The (110) surface plane of InGa4Al [C2/m] (11.8 Å thick film) was studied in BEEF-vdW (remark: doubtful: it includes the strain energy of another functional's geometry), where its γ_surf equals 0.41 J/m2.

Within WC, the (110) surface plane of YWC2 [Pnma] (5.8 Å thick film) (remark: doubtful: it includes the strain energy of another functional's geometry) is found to have a γ_surf of 2.61 J/m2.

Within DFT (r2SCAN), the (010) surface plane of ordered Cd0.8Hg0.2Se0.4Te0.6 [R3m] (4.5 Å thick film) is found to have a γ_surf of 0.22 J/m2.

The (110) surface plane of TiV2 [I4/mmm] (4.3 Å thick film) was studied in r2SCAN+D3(BJ)-ATM, where its γ_surf equals 2.61 J/m2.

Within DFT-PBEsol, the (010) surface plane of Au3InAl [P2_1/m] (8.5 Å thick film) is found to have a γ_surf of 0.91 J/m2.

Within hybrid DFT (HSE06), the (010) surface plane of Sr2HfPbO6 [P2_1/c] (11.8 Å thick film) is found to have a γ_surf of 1.13 J/m2.

The (001) surface plane of aluminum phosphide [P4_2/mnm] (15.6 Å thick film) was studied in PET-OMat-S (machine-learned potential), where its γ_surf equals 0.82 J/m2.

Within DFT-PBEsol, the (110) surface of MgZr3Ti2 [P4/mmm] (6.4 Å film) is found to have a γ_surf of 1.64 J/m2.

The (110) surface plane of ScV4Ru5 [P4/mmm] (4.2 Å thick film) was studied in hybrid DFT (HSE06) (remark: doubtful: it includes the strain energy of another functional's geometry), where its γ_surf equals 2.32 J/m2.

The (110) surface plane of Mg2RhAu [Fm-3m] (6.7 Å thick film) was studied in PET-OMAD-S (machine-learned potential), where its γ_surf equals 1.17 J/m2.

The (10-10) surface of Cu3Al [P63/mmc] (8.9 Å film) was studied in PET-OMat-S (machine-learned potential), where its γ_surf equals 1.43 J/m2.

Within HSE03, the (100) surface of SrBe2PAs [I4mm] (5.6 Å film) (remark: doubtful: it includes the strain energy of another functional's geometry) is found to have a γ_surf of 1.06 J/m2.

The (001) surface of Mg8Ga [I4/mmm] (4.4 Å film) was studied in SOGGA (remark: doubtful: it includes the strain energy of another functional's geometry), where its γ_surf equals 0.85 J/m2.

Within SevenNet-l3i5 (machine-learned potential), the (001) surface plane of ScGe3 [Cmcm] (9.5 Å thick film) is found to have a γ_surf of 0.86 J/m2.

The (100) surface plane of Ag7In3 [C2/m] (14.6 Å thick film) was studied in BEEF-vdW (remark: doubtful: it includes the strain energy of another functional's geometry), where its γ_surf equals 0.60 J/m2.

Within MACE-MPA-0 (machine-learned potential), the (110) surface plane of Y2IrNi [Fm-3m] (9.5 Å thick film) is found to have a γ_surf of 1.05 J/m2.

Within DFT-PBEsol, the (001) surface plane of Pt4In [Imma] (20.8 Å thick film) is found to have a γ_surf of 1.89 J/m2.

Within hybrid DFT (HSE06), the (001) surface of RhPtPd4 [C2/m] (8.4 Å film) (remark: doubtful: it includes the strain energy of another functional's geometry) is found to have a γ_surf of 1.62 J/m2.

The (001) surface plane of TbNiAl2 [Cmcm] (3.4 Å thick film) was studied in DFT (r2SCAN), where its γ_surf equals 1.78 J/m2.

The (010) surface of TaAs2 [C2/m] (10.1 Å film) was studied in MS0 (remark: doubtful: it includes the strain energy of another functional's geometry), where its γ_surf equals 1.78 J/m2.

Within DFT (r2SCAN), the (110) surface plane of Zr2Ni2In [Cmmm] (11.3 Å thick film) is found to have a γ_surf of 2.03 J/m2.

The (11-20) surface plane of Hf2Te3 [R-3] (10.3 Å thick film) was studied in MS-PBEl (remark: doubtful: it includes the strain energy of another functional's geometry), where its γ_surf equals 0.49 J/m2.

Within DFT-PBEsol, the (100) surface plane of UFeAs2 [P4/nmm] (5.9 Å thick film) is found to have a γ_surf of 1.57 J/m2.

The (10-10) surface plane of Ti3Nb3Ge2Si [P-62m] (17.7 Å thick film) was studied in hybrid DFT (HSE06) (remark: doubtful: it includes the strain energy of another functional's geometry), where its γ_surf equals 2.37 J/m2.

The (111) surface plane of Y6In2C [Fm-3m] (11.2 Å thick film) was studied in MACE-MPA-0 (machine-learned potential), where its γ_surf equals 0.96 J/m2.

Within PET-OMAD-S (machine-learned potential), the (010) surface plane of ordered Hf0.5Ti0.5N [Pmmn] (8.7 Å thick film) is found to have a γ_surf of 1.36 J/m2.

Within DFT-PBEsol, the (11-20) surface plane of LaPd2Ga [R-3m] (6.6 Å thick film) is found to have a γ_surf of 1.25 J/m2.

Within DFT-PBEsol, the (001) surface plane of BiAlTe3 [P2_1/m] (21.4 Å thick film) is found to have a γ_surf of 0.35 J/m2.

The (001) surface plane of HfMoGe [Pnma] (16.5 Å thick film) was studied in optB86b-vdW (remark: doubtful: it includes the strain energy of another functional's geometry), where its γ_surf equals 2.40 J/m2.

Within hybrid DFT (HSE06), the (001) surface of Ag2Zn3Ga2 [C2/m] (6.5 Å film) (remark: doubtful: it includes the strain energy of another functional's geometry) is found to have a γ_surf of 0.64 J/m2.

The (11-20) surface plane of InSnSb [R3m] (6.3 Å thick film) was studied in DFT (LDA) (remark: doubtful: it includes the strain energy of another functional's geometry), where its γ_surf equals 0.42 J/m2.

Within DFT-PBEsol, the (100) surface plane of ZrTa2N [P4/nmm] (6.6 Å thick film) is found to have a γ_surf of 2.79 J/m2.